Computed values

DFT (PBE) predicts that GaAl$_2$NAs$_2$ (No. 156) has a volume of 19.5 Å³ per atom.
PET-OMat-S (machine-learned potential) gives GaInPSb (No. 156) (same cell size and shape as InGaAsSb) (remark: without LO-TO splitting) a highest zone-center phonon frequency of 273 cm⁻¹.
GLLB-SC gives double perovskite BiCuCs$_2$Cl$_6$ (at 4 GPa) a mean electron effective mass of 0.38 electron masses.
GFN1-xTB (tight binding) gives HfTi$_4$CN$_4$ (No. 160) a volume of 9.5 Å³ per atom.